Formula, Symmetry, System, Functional, Remark, Result
Fe2MnPd intermetallic, "Fm-3m, #225", at 5 GPa, PBEsol+DMFT, -, largest paramagnetic-state d-shell local moment at long times 2.792 μ_B; largest instantaneous d-electron local moment 3.201 μ_B
Co5Al intermetallic, "P-62m, #189", -1% biaxial strain in the (0001) plane, PBEsol+DMFT, -, largest paramagnetic-state d-shell local moment at long times 0.584 μ_B; largest instantaneous d-electron local moment 1.527 μ_B; quasiparticle mass enhancement 1/Z 1.914
iron tin silicide Fe5Sn2Si, "Cmmm, #65", +3% uniaxial strain along [010], PBEsol+DMFT, not the ground state, largest paramagnetic-state d-shell local moment at long times 2.277 μ_B; largest instantaneous d-electron local moment 2.561 μ_B
ordered Ta0.5Nb0.5N, "Pc, #7", -, PBEsol+DMFT, -, largest paramagnetic-state d-shell local moment at long times 0.015 μ_B; largest instantaneous d-electron local moment 1.568 μ_B
rubidium sodium manganese hydride RbNaMnH6, "F-43m, #216", on the lattice of KNaMnH6, PBEsol+DMFT, -, largest paramagnetic-state d-shell local moment at long times 3.252 μ_B; largest instantaneous d-electron local moment 3.411 μ_B
RuCo4 intermetallic, "I4/m, #87", -, PBEsol+DMFT, -, largest paramagnetic-state d-shell local moment at long times 0.462 μ_B; largest instantaneous d-electron local moment 1.552 μ_B; quasiparticle mass enhancement 1/Z 1.743
FeCo3 intermetallic, "P4/mmm, #123", on the lattice of FeRu3, PBEsol+DMFT, -, largest paramagnetic-state d-shell local moment at long times 2.511 μ_B; largest instantaneous d-electron local moment 2.760 μ_B
LaCuNb2O7Cl, "P4/mmm, #123", -, PBEsol+DMFT, -, largest paramagnetic-state d-shell local moment at long times 0.860 μ_B; largest instantaneous d-electron local moment 0.945 μ_B
NiVO4, Imma, -2.4% biaxial strain in the (001) plane, PBEsol+DMFT, -, largest paramagnetic-state d-shell local moment at long times 0.915 μ_B; largest instantaneous d-electron local moment 1.435 μ_B
Ti2FeIr2CoAl2, P-4m2, -, PBEsol+DMFT, -, largest paramagnetic-state d-shell local moment at long times 0.594 μ_B; largest instantaneous d-electron local moment 1.657 μ_B; quasiparticle mass enhancement 1/Z 1.839
titanium nitride TiN, "F-43m, #216", -, PBEsol+DMFT, -, largest paramagnetic-state d-shell local moment at long times 0.040 μ_B; largest instantaneous d-electron local moment 1.404 μ_B; quasiparticle mass enhancement 1/Z 1.150
V2Co4PtGeSi4, "I4mm, #107", at 10 GPa, PBEsol+DMFT, -, largest paramagnetic-state d-shell local moment at long times 0.356 μ_B; largest instantaneous d-electron local moment 1.853 μ_B; quasiparticle mass enhancement 1/Z 1.384
layered perovskite Sr2MoO4, I4/mmm, -, PBEsol+DMFT, -, largest paramagnetic-state d-shell local moment at long times 0.846 μ_B; largest instantaneous d-electron local moment 1.846 μ_B; quasiparticle mass enhancement 1/Z 2.000
Nb2TaW6 intermetallic, "C2/m, #12", -, PBEsol+DMFT, -, largest paramagnetic-state d-shell local moment at long times 0.000 μ_B; largest instantaneous d-electron local moment 1.701 μ_B; quasiparticle mass enhancement 1/Z 1.020
SiMnSe4, "C2/m, #12", on the lattice of TiMnSe4, PBEsol+DMFT, -, largest paramagnetic-state d-shell local moment at long times 3.127 μ_B; largest instantaneous d-electron local moment 3.364 μ_B
iridium cobalt palladium silicide Ir2CoPdSi2, "P3m1, #156", -3% biaxial strain in the (0001) plane, PBEsol+DMFT, -, largest paramagnetic-state d-shell local moment at long times 1.340 μ_B; largest instantaneous d-electron local moment 1.731 μ_B; quasiparticle mass enhancement 1/Z 2.790
zirconium molybdenum nitride ZrMoN2, "P4/mmm, #123", -, PBEsol+DMFT, -, largest paramagnetic-state d-shell local moment at long times 0.361 μ_B; largest instantaneous d-electron local moment 1.701 μ_B; quasiparticle mass enhancement 1/Z 1.290
chromium cobalt germanide CrCo2Ge, "P4/mmm, #123", at 4 GPa, PBEsol+DMFT, -, largest paramagnetic-state d-shell local moment at long times 2.807 μ_B; largest instantaneous d-electron local moment 3.214 μ_B
V3Te4, C2/m, -, PBEsol+DMFT, -, largest paramagnetic-state d-shell local moment at long times 2.346 μ_B; largest instantaneous d-electron local moment 2.768 μ_B
CaMn3SiGe3O12, "R-3, #148", on the lattice of CaCu3SiGe3O12, PBEsol+DMFT, -, largest paramagnetic-state d-shell local moment at long times 4.850 μ_B; largest instantaneous d-electron local moment 4.864 μ_B
SrMnIn3, Pm-3m, +2% uniaxial strain along [001], PBEsol+DMFT, -, largest paramagnetic-state d-shell local moment at long times 3.464 μ_B; largest instantaneous d-electron local moment 3.676 μ_B
MnFe3Pd3Ni intermetallic, "Pmm2, #25", at 8 GPa, PBEsol+DMFT, -, largest paramagnetic-state d-shell local moment at long times 3.683 μ_B; largest instantaneous d-electron local moment 3.816 μ_B
Zr3Co2Cu3 intermetallic, "P-62m, #189", -, PBEsol+DMFT, -, largest paramagnetic-state d-shell local moment at long times 0.150 μ_B; largest instantaneous d-electron local moment 1.409 μ_B; quasiparticle mass enhancement 1/Z 1.120
AgRhGeS4, "Imma, #74", -, PBEsol+DMFT, -, largest paramagnetic-state d-shell local moment at long times 0.000 μ_B; largest instantaneous d-electron local moment 1.190 μ_B
Pd2Te3, R-3m, -, PBEsol+DMFT, -, largest paramagnetic-state d-shell local moment at long times 0.025 μ_B; largest instantaneous d-electron local moment 0.788 μ_B; quasiparticle mass enhancement 1/Z 1.024
cubic PbMoO3, -, -, PBEsol+DMFT, -, largest paramagnetic-state d-shell local moment at long times 0.568 μ_B; largest instantaneous d-electron local moment 1.773 μ_B; quasiparticle mass enhancement 1/Z 1.556
W2NiAl3 intermetallic, "R-3m, #166", -, PBEsol+DMFT, -, largest paramagnetic-state d-shell local moment at long times 0.010 μ_B; largest instantaneous d-electron local moment 0.957 μ_B; quasiparticle mass enhancement 1/Z 1.035
rutile NiF2, "P4_2/mnm, #136", -, PBEsol+DMFT, not the ground state, largest paramagnetic-state d-shell local moment at long times 1.933 μ_B; largest instantaneous d-electron local moment 1.949 μ_B
hafnium palladium antimonide HfPdSb, "P-62m, #189", -, PBEsol+DMFT, -, largest paramagnetic-state d-shell local moment at long times 0.000 μ_B; largest instantaneous d-electron local moment 0.706 μ_B; quasiparticle mass enhancement 1/Z 1.005
barium chromium oxide BaCr2O5, "Pmmn, #59", -, PBEsol+DMFT, -, largest paramagnetic-state d-shell local moment at long times 1.922 μ_B; largest instantaneous d-electron local moment 2.291 μ_B
NiOBr, "Pmmn, #59", on the lattice of TiOBr, PBEsol+DMFT, -, largest paramagnetic-state d-shell local moment at long times 0.924 μ_B; largest instantaneous d-electron local moment 1.514 μ_B; quasiparticle mass enhancement 1/Z 3.002
L21 TaCo2Al, -, -1% biaxial strain in the (001) plane, PBEsol+DMFT, -, largest paramagnetic-state d-shell local moment at long times 0.465 μ_B; largest instantaneous d-electron local moment 1.447 μ_B; quasiparticle mass enhancement 1/Z 1.830